First-principles data

Formula  Case  Method  Remark  Result
clean Si(001)-2×1  band of the bend of SiH bonded to Ge and two Si (2 modes per cell) at the reacting site after the step SiH2Cl2(g) → SiHCl2* + H* (at the two atoms of one dimer (bare Si and bare Ge)), 2.4 nm² cell  rev-vdW-DF2  the product may have lower forms  ω_harm (intensity-weighted mean) 591 cm^-1
α-cristobalite SiO2(101) with 4.9 single silanols per nm²  band of the rock of CH3 bonded to N (mixed with the antisymmetric deformation of CH3 bonded to N; the highest in wavenumber of 5 such; one mode per cell) at the reacting site after the step O-H* + SiMe2(NMe2)2 → O-SiMe(NMe2)2* + CH4, 1.6 nm² cell  PBEsol  such values missed their lab check in r2SCAN+rVV10; the product may have lower forms  harmonic vibrational wavenumber ν̃ 1285 cm^-1